fourth intermediate in the aqueous cleavage of the Si-N bond of Si(NHSiH3)2(NH2)-NHSiH3 (a cluster model of silicon nitride) by acid hydrolysis with H3O⁺, 3 further explicit waters, etchant at 1 mol/L, associative path; at this point: adduct | ωB97M-V/SMD//B3LYP-D4 | Wiberg bond order between the central Si and the leaving N 0.41 | q_IAO(central Si) 1.74 e | intrinsic atomic orbital (IAO) charge of the departing nitrogen -0.93 e | WBI of the newly formed Si–O bond 0.74